First-principles data

In$_{2}$O$_{3}$(111) (bixbyite, hydroxylated, bridging OH: 3.4 nm⁻²), surface In atom (bonded to 5 O, and to N of the adsorbate; 1.6 Å below the adsorbate-free surface's top heavy atom) beside the adsorbed product of the step O-H* + ZrCp(NMe2)3 → O-Zr(C5H5)(NMe2)2* + HNMe2, at a coverage of 0.56/nm² by PBEsol ΔSCF on r2SCAN+rVV10 geometries (remark: its lab check passed, but had no case like this; its calibration, in a metal, may not carry over; the product may have lower forms) -> In 3d5/2 core ionization energy (relative to the vacuum level of the surface with no adsorbate, calibrated using one experimental peak) 448.35 eV
bare InP(110), surface In atom (bonded to 3 P, and to F of the adsorbate; 0.4 Å below the adsorbate-free surface's top heavy atom; one of 2 alike) beside reacted SF6 (split into F3S (with no bond to the surface), 2 × F (on In) and F (on P)), coverage 0.68 per nm² by r2SCAN ΔSCF on r2SCAN+rVV10 geometries (remark: its lab check passed, but had no case like this; its calibration, in a metal, may not carry over; other products may be lower) -> In 3d5/2 core ionization energy (relative to the vacuum level of the surface with no adsorbate, calibrated using one experimental peak) 449.41 eV